Calculated properties

HSE06 gives hexagonal VW<sub>3</sub>Se<sub>8</sub> (space group P-6m2) a magnetization M of 0.1 μB/atom. r2SCAN predicts that hexagonal MnAgS<sub>2</sub> (space group P6<sub>3</sub>/mmc) (constrained to the AgNiS<sub>2</sub> lattice) has a magnetization M of 1.0 μB/atom.